{"compound": "Si dangling bond (three O back bonds) near the SiO2/Si(111) interface (model 2)", "system": "d_int = 1.2 Å (in a-SiO2, from interface #1)", "method": "HSE06 hybrid DFT", "remark": "one site in one model; shallow levels aren't counted", "stable defect charge at E_F − E_V = 0, with E_V that of Si [e]": 1, "stable charge state with the Fermi level at the conduction band minimum of Si [e]": 0.00}
{"compound": "Si2=N• dangling bond near the Si3N4/Si(111) interface", "system": "d_int = 0.8 Å (in a-Si3N4, from interface #1)", "method": "HISS", "remark": "one site in one model; shallow levels aren't counted", "stable defect charge at E_F − E_V = 0, with E_V that of Si [e]": 0.00, "stable charge state with the Fermi level at the conduction band minimum of Si [e]": -1}